r²SCAN run on InP (F-43m), ordered alloy with B substituting for 1 of 8 In atoms, neutral In7BP8 cell of symmetry F-43m, in tension along [111], other stresses relaxed finished: deformation energy ΔE at 1% strain in tension = 0.9 meV per atom, deformation energy ΔE at 2.5% strain in tension = 5.4 meV per atom, deformation energy ΔE at 3.8% strain in tension = 11.9 meV per atom, deformation energy ΔE at 4.4% strain in tension = 16.0 meV per atom, deformation energy ΔE at 5% strain in tension = 20.6 meV per atom